Simulation summary

[rev-vdW-DF2] Sn3GeO4 in C2/m, No. 12, pressure: 4.5 GPa: m_e* = 0.32 m_e
[PBEsol] β-Si3N4 in P63/m, +0.5% biaxial strain in the (0001) plane (remark: doubtful): m_e* = 0.50 m_e; vs experiment: Si3N4 (amorphous): electron mass = 0.5 m_e (film, approximate value)
[PBEsol] GaAl2BN4 in Pm: m_e* = 0.34 m_e
[PBEsol] lead titanium tin oxide (Pb3Ti2SnO9) in P4mm, No. 99: m_e* = 0.77 m_e
[PBE] Sr2HfZrO6 in P21/c, +1.6% biaxial strain in the (001) plane: m_e* = 0.66 m_e
[mBJ] GeSi2O6 in C2, No. 5, -0.5% (001) biaxial strain: m_e* = 0.63 m_e
[PBE] yttrium hafnium titanium oxide (Y2HfTiO7) in Cm, No. 8, +0.5% (100) biaxial strain (remark: doubtful: the k-points may have missed a band edge, or a crossing of bands): m_e* = 5.00 m_e
[PBE+D3(BJ)] tungsten molybdenum selenide (W3MoSe8) in Imm2, No. 44, -0.75% (010) biaxial strain (remark: doubtful): m_e* = 0.46 m_e
[PBEsol] hafnium zirconium oxide (HfZrO4) in Pc, No. 7, pressure: 5 GPa: m_e* = 1.33 m_e
[r²SCAN] strontium lead oxide (SrPbO2) in Pma2, No. 28: m_e* = 0.26 m_e
[PBEsol] SnSi5C6 in P3m1, No. 156, pressure: 1.5 GPa: m_e* = 0.41 m_e
[PBEsol] fluorite CdF2 in Fm-3m, at 12 GPa: m_e* = 0.38 m_e; vs experiment: CdF2 (Fm-3m) at ambient pressure: electron mass = 0.4 m_e